Computed values

Compound	Space group	System	Method	Remark	Result
polar o-HfO<sub>2</sub> co-doped on the cation sublattice with Si (3.12%) and Ti (3.12%)	-	zero external stress, one Hf<sub>30</sub>SiTiO<sub>64</sub> SQS supercell, one domain, index 1 for the long axis and 3 for the polar axis, pointing along P relative to fluorite	r2SCAN+rVV10	not checked against measurements	elastic constant C<sub>44</sub> 89 GPa; elastic constant C<sub>55</sub> 73 GPa; elastic constant C<sub>66</sub> 120 GPa
loss of one H atom from adsorbed CH<sub>3</sub>C(CH)OH to the Ru(0001) surface, leaving CH<sub>2</sub>C(CH)OH* and H*	-	-	harmonic transition-state theory on rev-vdW-DF2	this method missed its lab check on barriers	decadic logarithm of the forward rate coefficient in s⁻¹ at 200 °C 7.3; decadic logarithm of the forward rate coefficient in s⁻¹ at 300 °C 8.4; decadic logarithm of the forward rate coefficient in s⁻¹ at 400 °C 9.2; log10 of the reverse reaction rate per site in s⁻¹ at unit coverages and 300 °C 5.5
gas-phase dissociation SiEtF3 → SiF3 + C2H5	-	-	r2SCAN-D4//ωB97X-D3(BJ)	not checked against measurements	bond dissociation energy (BDE) at 0 K 3.83 eV
atomic Cl adsorbed on Si-terminated tetragonal MoSi2(112) precovered with 8.1 Cl per nm²	-	lateral cell area: 1.24 nm²	r2SCAN+rVV10//rev-vdW-DF2	the same calculation in rev-vdW-DF2 missed its lab check on clean surfaces; the surface itself rearranges; the layer has a lower arrangement that the search missed; may include a further rebuilding of the surface	binding energy to the surface (negative if bound) -2.60 eV; adsorption energy difference from the bare surface (positive if weaker) 1.28 eV
free-standing Hf<sub>0.5</sub>Zr<sub>0.5</sub>O<sub>2</sub> slab (parent phase: non-polar orthorhombic Pbcn, orientation: (111), cation layers: 5)	-	Miller indices referred to a 4.9 × 5.7 × 5.2 Å cell, alternating Hf and Zr planes, clean surface	r2SCAN+rVV10	not checked against measurements; it may have no barrier to the lower form; only metastable	effective coordination number (ECN) in cation layer 1, counting from the face with higher E<sub>vac</sub> 4.9; effective coordination number (ECN) in cation layer 2, counting from the face with higher E<sub>vac</sub> 5.8; effective coordination number (ECN) in cation layer 3, counting from the face with higher E<sub>vac</sub> 5.8; effective coordination number (ECN) in cation layer 4, counting from the face with higher E<sub>vac</sub> 5.8; effective coordination number (ECN) in cation layer 5, counting from the face with higher E<sub>vac</sub> 4.9
clean Si(001)-(2×1) with a top layer of Ge	-	reaction C (second layer) + Ge (top layer) → C (top layer) + Ge (second layer) (direct exchange between the top two layers; the two bonded atoms swap places directly, with no adatom or vacancy to help), lateral cell area of 2.36 nm²	rev-vdW-DF2//r2SCAN+rVV10	not checked against measurements	E<sub>a</sub> 2.17 eV; reverse barrier 1.86 eV
K<sub>3</sub>Hg<sub>11</sub>	Immm, no. 71	crystal structure from r²SCAN, cell edges a, b, c in order of increasing length	r2SCAN+SOC	-	ρ₀λ product along a (constant mean free path approximation) 27.0 ×10⁻¹⁶ Ω m²; ρ₀λ product along b (constant mean free path approximation) 36.6 ×10⁻¹⁶ Ω m²; resistivity–mean free path product for transport along c, constant-λ approximation 34.2 ×10⁻¹⁶ Ω m²; ρ×λ figure of merit (constant mean free path, from the isotropic average of the conductivity tensor) 32.1 ×10⁻¹⁶ Ω m²
sixth transition state in the aqueous cleavage of the Si-N bond of Si(NHSiH3)2(NH2)-NH2 (a cluster model of silicon nitride) by water (helped by H3PO4)	-	3 further explicit waters, etchant at 1 mol/L, associative path; at this point: Si-N breaks	B3LYP-D4/C-PCM	-	Si-N bond distance (bond to the leaving group) 2.655 Å; absolute value of the imaginary frequency 74 cm⁻¹
clean α-Al<sub>2</sub>O<sub>3</sub>(0001) slab	-	surface Al atom (bonded to 6 O; 0.7 Å below the adsorbate-free surface's top heavy atom) beside reacted GeCl4 (split into Cl3Ge (on Al and O) and Cl (on Al)), surface concentration Γ = 0.73 nm⁻²	PBEsol ΔSCF on r2SCAN+rVV10 geometries	its lab check passed, but had no case like this; other products may be lower	Al 2p3/2 CLS relative to the substrate component 0.07 eV
the reaction AlH2Cl* → AlHCl* + H* on Al/Rh-terminated RhAl(110)	-	-	harmonic transition-state theory on r2SCAN+rVV10//rev-vdW-DF2	the same calculation in rev-vdW-DF2 missed its lab check on barriers; an earlier saddle may be higher	decadic logarithm of the forward rate coefficient in s⁻¹ at 200 °C 12.9; decadic logarithm of the forward rate coefficient in s⁻¹ at 300 °C 12.9; decadic logarithm of the forward rate coefficient in s⁻¹ at 400 °C 12.9; log10 of the reactive uptake coefficient per gas-surface collision at T = 300 °C 0.0
reaction Mo(CH2CHCH2)Cp(CO)* → Mo(CH2CHCH2)(Cp)* + CO* on Mo(110)	-	-	rev-vdW-DF2	this method missed its lab check	forward barrier E<sub>a</sub>,fwd, referenced to the adsorbed reactant 0.78 eV
monoclinic ZrO2	P21/c	N on O's site, charge 0, spin 1/2, on the O site with 3 Zr at a mean 2.09 Å, about C1 symmetry, nucleus: N with 3 Zr at 2.12 to 2.20 Å, part of the defect and with the most spin	r2SCAN on HSE06 geometries	this charge is never the stable one; in a test radical the isotropic part was over 25% off the all-electron value	¹⁴N isotropic hyperfine coupling constant 39.2 MHz; ¹⁴N anisotropic hyperfine constant b (A∥ = a + 2b) 35.8 MHz